DFT results

Compound & Space group & Case & lab value & Theory & Calculated E$_{g}$ [eV] \\
\hline
Mn$_{4}$Li$_{5}$Sb$_{4}$ & P4mm, No. 99 & - & - & r²SCAN & 0.0 \\
CsRbCrO4 & C2/m & - & - & HSE & 4.5 \\
Li2ZnO2 & I-4 & - & - & r2SCANh & 4.0 \\
orthorhombic K1 Na1 O2 Pd1 & Imm2, #44 & - & - & HSE & 3.3 \\
Al$_{2}$MgScB$_{2}$C$_{2}$ & P3m1, No. 156 & - & - & r²SCAN & 0.0 \\
HfMgO$_{2}$ & P6$_{3}$/mmc, No. 194 & - & - & HSE & 1.3 \\
AlBeAsTe & Pca2$_{1}$, No. 29 & start: r²SCAN & - & GW (G0W0@r2SCAN) & 3.0 \\
B$_{3}$O$_{3}$F$_{3}$ & R3, No. 146 & - & - & r2SCAN+D4 & 8.2 \\
α-MoTe$_{2}$ & - & start: r²SCAN & band gap = 1.0 eV (2H) & GW (G0W0@r2SCAN) & 1.4 \\
PaN$_{2}$ & C2/m, No. 12 & - & - & GGA-PBEsol & 0.9 \\
Pb$_{6}$Cs & Fm$\bar{3}$, No. 202 & - & - & HSE & 1.3 \\
Bi$_{2}$CsBS$_{5}$ & P2$_{1}$/m, No. 11 & - & - & HSE & 2.5 \\